Co(CH3C(O)CHC(CH2)O)(acac)2 adsorbed on Co/Si-terminated CoSi(100), acac: acetylacetonate by optB88-vdW//rev-vdW-DF2 (remark: the same calculation in rev-vdW-DF2 missed its lab check) → formation energy referenced to solid Co and gas-phase CH$_4$, H$_2$O and H$_2$ 12.05 eV
V_N near the interfaces of Si$_3$N$_4$ on polar-terminated GaN, in GaN, 6.0 Å from interface 2 (GaN (000-1), N face, against Si$_3$N$_4$), 4 Ga neighbours by TASK (remark: one site in one model; the same calculation in HSE06 missed its lab check) → +1/0 trap level above the GaN valence band edge 2.66 eV, 0/-1 trap level above the GaN valence band edge 2.74 eV
methyl-functionalized amorphous SiO$_2$ (model of SiOCH) with 2.8 Si-CH$_3$/nm² and 1.4 OH/nm², methylsilane adsorbed, 1.45 nm² supercell by transition-state theory on HSE06-D3(BJ)//r²SCAN+rVV10 (remark: not checked against measurements; one patch of a glass that a learned potential made; the slab may have a lower form) → Arrhenius desorption activation energy of the intact molecule at 250 °C 0.41 eV, log10 of the molecular desorption rate constant in s⁻¹ at 150 °C 10.1, log10 of the molecular desorption rate constant in s⁻¹ at 250 °C 11.0, log10 of the molecular desorption rate constant in s⁻¹ at 350 °C 11.6, log10 of the molecular desorption rate constant in s⁻¹ at 450 °C 12.1
amorphous In-Ga-Zn-O (In:Ga:Zn = 2:1:2), O atom (bonded to 1 In, 1 Ga and 1 Zn at 1.86 to 2.18 Å), melt-quench model no. 4, without defects by r²SCAN with semicore states (remark: such values missed their lab check; a learned potential made the glass) → ¹⁷O C_Q 4.63 MHz
free pair of neutral boron and antimony atoms, lowest electronic state found, head-on collision, vs. center-of-mass energy by scalar-relativistic r²SCAN (remark: not checked against measurements) → closest-approach distance at 1 eV 1.580 Å, closest-approach distance at 3 eV 1.497 Å, closest-approach distance at 10 eV 1.330 Å, closest-approach distance at 30 eV 1.107 Å, closest-approach distance at 100 eV 0.834 Å, closest-approach distance at 300 eV 0.615 Å
clean C54-TiSi$_2$(001), F atom (bonded to H, and to Ti of the surface) of intact adsorbed HF, at a coverage of 0.64/nm² by r²SCAN on r²SCAN+rVV10 geometries (remark: the thin slab distorts; the surface is metastable, as it has a lower form) → ground-state Bader charge of F -0.82 e, net Bader charge of the core-ionized fluorine atom, core-hole charge included -0.12 e, Bader electrons gained by the adsorbate upon core-hole creation (overestimates the charge transfer) 0.66
reaction CHCHCHCHCC* + O* → CCHCHCHCC* + OH* on the Mo(111) surface by harmonic transition-state theory on r²SCAN+rVV10//rev-vdW-DF2 (remark: the same calculation in rev-vdW-DF2 missed its lab check on barriers) → log10 k$_{fwd}$ (s⁻¹ per site, unit coverages) at 200 °C 6.1, log10 k$_{fwd}$ (s⁻¹ per site, unit coverages) at 300 °C 7.2, log10 k$_{fwd}$ (s⁻¹ per site, unit coverages) at 400 °C 8.0, log₁₀(k_−1/s⁻¹), reverse step, per site with θ = 1 for each reacting adsorbate, T = 300 °C 7.4
TaN [P-6m2], suspended (0001)-oriented film, 0.72 nm in thickness,, 5 atomic layers thick, Ta-terminated top and bottom, top side covered with 6.7 ordered O adatoms per nm², current in the [1-100] direction at 300 K by PBEsol + non-self-consistent spin-orbit coupling on rescaled r²SCAN geometries (remark: not checked against measurements; a slightly lower magnetic state may exist) → ballistic conductance divided by width (G$_b$/W) 7.05 G₀/nm, ballistic conductance per unit cross-sectional area 0.761 ×10¹⁵ S/m², (G$_{bal}$/A)/(G$_{bal}$/A)_bulk 40.2, σ/σ$_{bulk}$ in the constant relaxation time approximation with τ = τ$_{bulk}$ 39.2
Si, $\mathrm{Co_{Si}}$ defect, charge -1, spin 1, about Cs symmetry, nucleus: Si with 4 Si at 2.33 to 2.36 Å, 3.89 Å from the atom with the most spin, mean of 4 alike by r²SCAN on HSE06 geometries → net spin within the atom's Voronoi cell 0.022 electrons
interfacial O in the Ir(111)/Ti-TiN(111) coincidence interface (Ti-terminated TiN), areal solute density 1/1.02 nm⁻², commensurate 16:13 surface cells, θ = 13.9°, ε(TiN) = 0.8%, 0.8% by r2SCAN (remark: this method missed its lab check; an idealized interface, with no sites tried inside the TiN; the conductor would break within itself first) → Rice-Wang change in work of separation per solute atom, solute on the Ir fracture surface (negative if embrittling) -0.54 eV, Δ(2γ_int), solute on the Ir fracture surface -0.08 J m⁻²
Cu substituting for Al at the coincidence interface of Al-terminated θ-CuAl2(001) with TiN(001), single antisite per 0.72 nm², domain-matched 1:4 in surface cells, rotated 0°, residual strain of 0.3% and 0.3% in the TiN by PBEsol (remark: not checked against measurements; an idealized interface, with no sites tried inside the TiN; the antisite atom relaxes over 1 Å off that site) → energy change on moving the solute from a substitutional site in bulk CuAl$_2$ to the most stable segregation site -0.22 eV
Cu [Fm-3m], free-standing 4.05 nm thick (110) film, 32 atomic layers, 300 K, current along [001] by r2SCAN (remark: not checked against measurements) → ballistic-limit G/W (chemical potential shift Δμ = -0.2 eV) 48.9 G₀/nm, ballistic-limit G/W (chemical potential shift Δμ = -0.1 eV) 49.7 G₀/nm, ballistic-limit G/W (chemical potential shift Δμ = +0.1 eV) 50.6 G₀/nm, ballistic-limit G/W (chemical potential shift Δμ = +0.2 eV) 50.4 G₀/nm